Calculated properties

compound  space group  system  functional  remark  result
PuTe2  P4/nmm  (100) surface, 10.9 Å film  DFT (PBEsol)  -  average nearest-neighbor distance ⟨d$_{NN}$⟩ 3.080 Å; extent of the slab's atomic coordinates along the surface normal 9.557 Å; min. internuclear distance 3.049 Å
Heusler HfNi$_2$Sn(110)  -  slab thickness = 8.8 Å  DFT (r2SCAN)  -  average nearest-neighbor distance ⟨d$_{NN}$⟩ 2.606 Å; extent of the slab's atomic coordinates along the surface normal 6.960 Å; min. internuclear distance 2.579 Å
Hf$_2$CuGe$_2$(001)  C2/m  slab thickness = 8.6 Å  hybrid DFT (HSE06)  doubtful: it includes the strain energy of another functional's geometry  surface energy 1.85 J/m2
Sr$_2$PbGe$_2$  Cmmm  -  DFT (PBEsol)  -  density of electronic states g(E) within roughly 0.4 eV on either side of the Fermi level 0.411 states/eV per atom
AgCu$_2$GaS$_4$(110)  Pmn2$_1$  slab thickness = 9.7 Å  DFT (r2SCAN)  -  density of electronic states g(E) within roughly 0.2 eV on either side of the Fermi level 0.674 states/eV per atom
rock-salt CdS  Fm-3m  Sb substituting for Cd, 25% Sb  LDA (VWN)  -  computed gap between the highest occupied and lowest unoccupied levels 0.000 eV
AgInSeTe  Cc  (010) surface, 8.8 Å film  hybrid DFT (HSE06)  -  computed E$_g$ (direct) 1.812 eV
Fe$_2$PdB$_2$  P4/mbm  -  revTPSS  -  computed E$_{gap}$ 0.00 eV
TiCo$_6$Al  P4/mmm  neutral Co-site vacancy (V$_\text{Co}$) (next to 8 Co and 4 Ti), calculated in a cell of 32 atoms  PBEsol+DMFT  -  maximum PM-phase persistent d-shell moment 0.606 μB; max. d-shell μ$_{inst}$ 1.607 μB
La$_3$Al$_2$O$_7$  I4/mmm  In atom occupying an Al lattice site (In$_\text{Al}$), 1/8 substitution  optB88-vdW  doubtful: it includes the strain energy of another functional's geometry  substitution energy 5.77 eV
Ba$_2$MgS$_2$I$_2$(100)  I4/mmm  slab thickness = 9.9 Å  r²SCAN+rVV10+SOC  -  conduction band minimum below the vacuum level 2.22 eV
high-pressure clinoenstatite (MgSiO3)  C2/c  C substituting for O (4-fold site), 1 in 24  TM  -  net spin magnetization integrated over the cell 2 μB; largest single-site spin moment (m$_{max}$) 0.790 μB
MnCo2Ge  Fm-3m  -  PBEsol+DMFT  -  maximum PM-phase persistent d-shell moment 3.403 μB; max. d-shell μ$_{inst}$ 3.583 μB
ZrNb$_3$CN$_3$  P3m1  -  DFT (r2SCAN)  -  cell volume per atom 11.1 A^3/atom
Ti$_3$Ga  -  thin film exposing the (111) face, approximately 9 Å thick, with Al on the outermost Ga sites  DFT (r2SCAN)  doubtful  E$_{vac}$ − E$_F$ 4.53 eV
Sc$_4$FeCu$_3$  Pmmm  -  N12  -  density of electronic states g(E) within roughly 0.4 eV on either side of the Fermi level 0.812 states/eV per atom